| compound | space group | case | method | work function [eV] |
|---|---|---|---|---|
| Fe2CoPd | P4/mmm | (110) surface, 7.8 Å film | GGA-PBE | 4.6 |
| IrMoO₅ (1 1 0) surface | No. 38 | 4.1 Å slab | SCAN | 6.5 |